Calculated properties

DFT-PBEsol run on Nb₃Al₅ in P4/mmm, tetragonal, Ge-on-Al substitution (Ge_Al) (next to 6 Al and 6 Nb), 1 in 20 finished: density of electronic states g(E) within roughly 0.4 eV on either side of the Fermi level = 0.466 states/eV per atom